Computed values

compound & functional & remark & result \\
\hline
film of hexagonal Ti(0001) on tetragonal BiOCl(001), fit 2 & r2SCAN+rVV10 with HSE06 band edges & this method failed a lab check: a barrier's change between two metals on one substrate & electron barrier -0.222 eV; hole barrier 3.59 eV \\
film of hexagonal Ti$_{2}$AlN(0001) on tetragonal AgGaTe$_{2}$(101) & r2SCAN+rVV10 with HSE06 band edges & this method failed a lab check: a barrier's change between two metals on one substrate & electron barrier 1.12 eV; hole barrier -0.0652 eV \\
film of tetragonal TiAl$_{3}$(112) on cubic GaP(110) & r2SCAN+rVV10 with HSE06 band edges & this method failed a lab check: a barrier's change between two metals on one substrate & electron barrier 1.12 eV; hole barrier 1.09 eV \\
film of cubic Ag(100) on trigonal Nd$_{2}$O$_{2}$Se(01-11), fit 2 & r2SCAN+rVV10 with HSE06 band edges & this method failed a lab check: a barrier's change between two metals on one substrate; 4f levels left out & electron barrier 1.13 eV; hole barrier 1.86 eV \\
AlAs(001)–PtGa$_{2}$ interface & r2SCAN with HSE06 band edges & this method failed a lab check: a barrier's change between two contacts on one III–V crystal; this method failed a lab check: a barrier's change between two nitrides or other such compounds on Si or Ge & electron barrier 0.975 eV; hole barrier 1.02 eV \\
Fm-3m Pt(111) on R-3 ZnGeO3(0001) & r2SCAN+rVV10 with HSE06 band edges & this method failed a lab check: a barrier's change between two metals on one substrate & electron barrier 1.74 eV; hole barrier 2.72 eV \\
film of hexagonal Tc(0001) on cubic LiZnP(110) & r2SCAN+rVV10 with HSE06 band edges & this method failed a lab check: a barrier's change between two metals on one substrate & electron barrier 0.557 eV; hole barrier 1.29 eV \\
film of cubic LaCd(111) on InSe(0001) [P-6m2] & r2SCAN+rVV10 with HSE06 band edges & this method failed a lab check: a barrier's change between two metals on one substrate & electron barrier 1.07 eV; hole barrier 0.0270 eV \\
film of monoclinic MoTe$_{2}$(001) on rhombohedral CaGa$_{2}$As$_{2}$(11-20) & r2SCAN+rVV10 with HSE06 band edges & this method failed a lab check: a barrier's change between two metals on one substrate & electron barrier 0.960 eV; hole barrier -0.557 eV \\
film of tetragonal Zr$_{2}$Ni(110) on rhombohedral CaPtF$_{6}$(01-12) & r2SCAN+rVV10 with HSE06 band edges & this method failed a lab check: a barrier's change between two metals on one substrate & electron barrier 1.14 eV; hole barrier 3.51 eV \\
LaSi2 on InAlAs2(001) & r2SCAN with HSE06 band edges & this method failed a lab check: a barrier's change between two contacts on one III–V crystal; this method failed a lab check: a barrier's change between two nitrides or other such compounds on Si or Ge & electron barrier 0.321 eV; hole barrier 1.04 eV \\
film of hexagonal YGa$_{2}$(10-11) on tetragonal InGaP$_{2}$(100) [zincblende (110)] & r2SCAN+rVV10 with HSE06 band edges & this method failed a lab check: a barrier's change between two metals on one substrate & electron barrier 0.804 eV; hole barrier 0.977 eV \\
I4/mcm W5Si3(101) on Pna21 CdP2(010), fit 2 & r2SCAN+rVV10 with HSE06 band edges & this method failed a lab check: a barrier's change between two metals on one substrate & electron barrier 1.12 eV; hole barrier 0.995 eV \\
TiAl on Ge(111) & r2SCAN with HSE06 band edges & this method failed a lab check: a barrier's change between two nitrides or other such compounds on Si or Ge & electron barrier 0.498 eV; hole barrier 0.154 eV \\
film of cubic Al(111) on monoclinic MnPS$_{3}$(001) & r2SCAN+rVV10 with HSE06 band edges & this method failed a lab check: a barrier's change between two metals on one substrate & electron barrier 0.569 eV; hole barrier 2.42 eV \\
LaScO$_{3}$(001)–TiN(001) interface & r2SCAN+rVV10 with HSE06 band edges & - & electron barrier 1.69 eV \\